First-principles data

formula & symmetry & system & method & volume [Å³ per atom] \\
\hline
orthorhombic HgCu₂GeSe₂Te₂ & Amm2 & +1.2% uniaxial strain along [100] & DFT (PBEsol) & 25.5 \\